Calculated properties

When SnGe3S2Se2 (space group No. 6) is calculated with rVV10, the mean interlayer distance is 5.577 Å. When scandium gallium aluminum oxide (ScGaAl2O6) (space group No. 146) is calculated with MACE-MPA-0+D3(BJ) (machine-learned potential), the atomic volume is 9.6 Å3/atom. When a (10-10)-oriented surface of zirconium nitride (ZrN) (space group No. 194) (5.5 Å thick film) is calculated with DFT (PBE) (remark: doubtful: it includes the strain energy of another functional's geometry), the surface formation energy is 2.01 J m⁻². When the point defect As(O) (next to 5 Mg and 1 Zn) in ordered Mg0.8Zn0.2O (space group No. 12) (substitution level 1/15) is calculated with SevenNet-l3i5+D3(BJ) (machine-learned potential), the ΔE_sub is 8.25 eV. We ran DFT (PBE) on the neutral point defect Va(Ca) in sodalite-type Al6Ca4O13 (46-atom supercell, referenced to the pure elements) and found that its formation enthalpy is 9.61 eV. When a (010)-oriented surface of Sn2Ge3SeTe4 (space group No. 8) (6.3 Å thick film) is calculated with DFT (PBE) (remark: doubtful: it includes the strain energy of another functional's geometry), the surface formation energy is 0.28 J m⁻². We ran MACE-MPA-0+D3(BJ) (machine-learned potential) on the (11-20) surface of MgZnO2 (space group R-3m) (4.5 Å film) and found that its surface formation energy is 2.23 J m⁻². When a slab model of the (110) surface of intermetallic Zr2PtCu (with a thickness of about 9 Å) is calculated with DFT (PBE), the workfunction is 3.71 eV. When a two-dimensional structure of ordered In0.75Ga0.25Se (space group No. 6) (1-layer) is calculated with DFT-LDA (remark: doubtful), the E_vac − E_CBM is 4.79 eV. When a (010)-oriented surface of intermetallic Pd4Au3Ag2In3 (space group No. 44) (12.6 Å thick film) is calculated with vdW-DF-cx, the workfunction is 4.32 eV. When B6N3AsP2 (space group No. 157) is calculated with HSE06@PBE (remark: doubtful: the step to a band edge, which was taken from another method's bands, may not hold here), the theoretical direct band gap is 0.497 eV. When a (11-20)-oriented surface of Si3C (space group No. 156) (10.1 Å thick film) is calculated with DFT (PBEsol), the workfunction is 4.67 eV. We ran DFT (PBEsol) on the point defect C(N) (next to 3 Ga and 3 In) in gallium aluminum indium nitride (GaAlInN3) (space group No. 156) (8.33% C doping) and found that its a is 3.045 Å, its c lattice constant is 7.599 Å, its average distance from the dopant site to its 6 nearest neighbors is 2.206 Å and its relative change in volume per atom is 0.898 %. We ran PBE+D3(BJ) on a two-dimensional structure of indium gallium selenide (InGa5Se6) (space group No. 8) (1-layer) and found that its ΔEf is -0.49 eV atom⁻¹. When Al3InAs2P2 (space group No. 5) is calculated with GFN1-xTB (tight binding), the highest zone-center phonon frequency of the computed cell is 427.8 cm^-1. When a neutral Si vacancy in Ge3Si3N8 (space group P31c) (28-atom cell, from the pure elements) is calculated with DFT (r2SCAN), the formation enthalpy is 11.68 eV. When a (001)-oriented surface of BaSiN2 (space group No. 64) (11.5 Å thick film) is calculated with DFT (PBE), the VBM depth below vacuum is 3.14 eV. When CdZn3Ge2Si2O12 (space group No. 1) is calculated with DFT (r2SCAN), the conduction-band effective mass is 0.28 m_e. We ran PET-OMat-S (machine-learned potential) on the (110) surface of CsCl-type SiRu (space group Pm-3m) (6.2 Å film) and found that its surface formation energy is 1.60 J m⁻². When the (100) surface of InGa2PAs2 (space group Imm2) (6.1 Å film) is calculated with DFT (PBEsol), the VBM depth below vacuum is 5.03 eV. When ordered Ta0.5Nb0.5Al3 (space group No. 12) is calculated with DFT (PBEsol), the a is 9.361 Å, the lattice constant b is 3.830 Å, the c lattice constant is 7.660 Å, the ρ is 5.776 g/cc, the mean NN distance is 2.706 Å and the lattice angle β of the conventional cell is 114.2 °. When the neutral point defect Va(Mo) (site 1 of 2) in tantalum molybdenum sulfide (TaMo3S8) (space group No. 187) (calculated in a cell of 36 atoms) is calculated with PBE+D3(BJ), the near-Fermi-level density of states (DOS, window half-width ≈ 0.4 eV) is 0.400 states/eV per atom. We ran HSE06@PBE on aluminum indium gallium arsenide (AlInGa2As4) (space group No. 111) and found that its theoretical band gap is 1.16 eV. We ran B3LYP on the point defect N(O) in LaBa2SbO6 (space group No. 148) (substitution level 1/24) (remark: doubtful) and found that its theoretical largest energy gap near the Fermi level is 2.687 eV.